According to hybrid DFT (HSE06), a complex of Si-site Mg and C-site P (Mg_Si–P_C) in 4H-carborundum (P6_3mc, #186) (4H polytype, charge +1, spin 1, on the quasi-cubic site of C and the quasi-cubic site of Si, about Cs symmetry, nucleus: Si with 4 C at 1.85 to 1.88 Å, 1.85 Å from the atom with the most spin, mean of 2 alike, the lower in isotropic coupling's size of 2 such) has an integrated spin magnetization in the atom's Voronoi volume of -0.001 electrons, a s-projected spin magnetization within the atom's PAW sphere of -0.003 electrons, an atomic p spin population ρp (PAW sphere) of -0.008 electrons and an atomic d spin population ρd (PAW sphere) of 0.008 electrons.